Calculated properties

A silicon-on-magnesium substitution in ordered Mg0.75Cd0.25Te (space group P-43m, No. 215) (an ordered alloy, with the pure elements as reservoirs) was studied in HSE06 (remark: not checked against measurements), where its defect formation energy with EF halfway between the VBM and CBM equals 3.55 eV, its favoured charge state with the Fermi energy at the middle of the band gap equals 1 e, its ΔEf(q = +2) with the Fermi energy at the VBM equals 0.88 eV, its ΔEf(q = +1) with the Fermi energy at the VBM equals 2.17 eV and its ΔEf(q = 0) with the Fermi energy at the VBM equals 3.67 eV. A vanadium-on-gallium substitution in luzonite-type Ga0.75Al0.25As (an ordered alloy, with the pure elements as reservoirs) was studied in r²SCAN with HSE06 band edges (remark: not checked against measurements), where its defect formation energy with EF halfway between the VBM and CBM equals 0.77 eV and its favoured charge state with the Fermi energy at the middle of the band gap equals 0.00 e. A lead-on-zinc substitution in ordered Mg0.5Zn0.5O (space group Pmc21, No. 26) (an ordered alloy, with the pure elements as reservoirs) was studied in rev-vdW-DF2 with HSE06 band edges (remark: not checked against measurements), where its defect formation energy with EF halfway between the VBM and CBM equals 2.10 eV and its favoured charge state with the Fermi energy at the middle of the band gap equals 1 e. A germanium-on-arsenic substitution in ordered AlSb0.125As0.875 (space group F-43m, No. 216) (an ordered alloy, on the 24g site with 4 Al neighbours at a mean 2.47 Å, with the pure elements as reservoirs) was studied in r²SCAN with HSE06 band edges (remark: not checked against measurements), where its defect formation energy with EF halfway between the VBM and CBM equals 1.76 eV and its favoured charge state with the Fermi energy at the middle of the band gap equals -1 e. Within rev-vdW-DF2 with HSE06 band edges, interstitial Zn in InAl3As4 (space group P-43m) (an ordered alloy, with the pure elements as reservoirs) (remark: a lower state may be missing; not checked against measurements) is found to have a defect formation energy with EF halfway between the VBM and CBM of 2.12 eV and a favoured charge state with the Fermi energy at the middle of the band gap of 2 e.